Simulation summary

MgSc3Ir2 in P4/mmm, #123, (110) slab, 8.8 Å slab by DFT-PBEsol => work function Φ 3.74 eV
MgZrPd2 in Fm-3m, #225, (110) slab, 4.6 Å slab by r²SCAN+D3(BJ)-ATM => work function Φ 3.83 eV
HoRh2B2C in I4/mmm, #139, (100) slab, 3.7 Å slab by PBEsol+SOC (remark: not the ground state) => work function Φ 4.19 eV
HfAuN, film, in (010) orientation,, film thickness ~10 Å, plane indexed on the ordered lattice, Hg replacing the outermost Au atoms by TM => work function Φ 3.89 eV
Au5Cu4, film, in (001) orientation,, ~7 Å thick, outermost Au replaced by Ag by SOGGA => work function Φ 4.26 eV
MgLaRu in P-62m, (10-10) surface, 6.3 Å film by MGGAC => work function Φ 2.69 eV
ordered Hf0.5Zr0.5STe in P2/m, #10, 2D slab, number of layers: 2 by MS0 => work function Φ 5.09 eV
BaSr2Ca4 in P3m1, #156, (11-20) slab, 8.0 Å slab by hybrid DFT (HSE06) => work function Φ 2.55 eV
Mg4PdAu2 in R-3m, #166, (0001) slab, 14.6 Å slab by DFT-PBEsol => work function Φ 3.50 eV
MgV5Ru6, (001) film, about 13 Å thick ({110} on the underlying cubic axes), with Os for the outermost Ru by hybrid DFT (HSE06) => work function Φ 5.19 eV
RhPdZnGa, film, in (110) orientation,, ~8 Å thick by rev-vdW-DF2 => work function Φ 5.08 eV
VCr2Mn3 in P4/mmm, #123, (101) slab, 8.0 Å slab by hybrid DFT (HSE06) => work function Φ 3.92 eV